Calculated properties

formula  space group  theory  D(E_F) [per eV per atom]
Au3Ga  Imm2  r2SCAN  0.30
CePdSn  P-62m  r2SCAN  0.31
Ta4Nb2C3As3  C2/c  r2SCAN  0.30
Mg2Ni6BC  Fm-3m  r2SCAN  0.81
Ag5Au2Zn  Pbam  r2SCAN  0.28
CaNbO3  Pnma  r2SCAN  0.33
Na3PdBr6  R-3  r2SCAN+rVV10  0.55
Ni4CuZn7  P-1  r2SCAN  0.41
Ti2Co3Ir3  Pmmm  r2SCAN  0.65
Al  R-3m  r2SCAN  0.38
Nb2RhAl3  P6_3/mmc  r2SCAN  0.61
LaAu3Al  P6_3/mmc  r2SCAN  0.74
Sr3Rh4Sb4  I-43m  r2SCAN  0.46
BaYPd8B2  P6/mmm  r2SCAN  0.25
Mg2HfFeRh4  P4/mmm  r2SCAN  0.19
BiScS2  P3m1  r2SCAN+rVV10  0.14
Li2Mg8Ni  C2/m  r2SCAN  0.34
Sc3Rh2Cu  P4/mmm  r2SCAN  0.46
CaLa3Co8P8  P4/mmm  r2SCAN  0.53
Sc4S  R-3m  r2SCAN  0.71
YNiAl5  P4/mmm  r2SCAN  0.29
Ga7Sn  I4/mmm  r2SCAN  0.37
Ba4PtZn3  Pmm2  r2SCAN  0.87
YCu5Au7  Imm2  r2SCAN  0.30
CaRu2Ge2  I4/mmm  r2SCAN  0.38
MnFeCo6  Amm2  r2SCAN  0.70
La2RhIr3As4  P-4m2  r2SCAN  0.53
ordered PdGe0.75Si0.25  Pm  r2SCAN  0.25
TiNbMo6  Amm2  r2SCAN  0.55
ordered Mg0.5Zn1.5IrGe  P3m1  r2SCAN  0.17
Er3Pt  Pnma  r2SCAN  0.92
Y2Pt4SnGe3  P-4m2  r2SCAN  0.63